Simulation summary

| Compound | Space group | Case | Method | Remark | Result |
|---|---|---|---|---|---|
| Al2B3N5 | R3m | +3% uniaxial strain along [0001] | PBEsol | - | hole mass (harmonic mean over directions) 0.957 m_e; energy relative to the unstrained cell 14.76 meV/atom; uniaxial stress, positive in tension 20.45 GPa |
| Co5Ni3Ge4 | Pmm2 | - | vdW-DF | doubtful: it includes the strain energy of another functional's geometry | formation energy 0.1 eV per atom |
| MgCoO2 | R3m | - | rigid-ion Morse (force field) | not the ground state | elastic constant C44 27.63 GPa; Poisson's ratio (Hill average) 0.379; longitudinal speed of sound in a polycrystal 6.386 km/s; transverse speed of sound in a polycrystal 2.817 km/s; elastic Debye temperature 412.8 K |
| Sr2ZrTiO6 | Pmm2 | - | SevenNet-l3i5+D3(BJ) (machine-learned potential) | - | volume 13 Å³ per atom |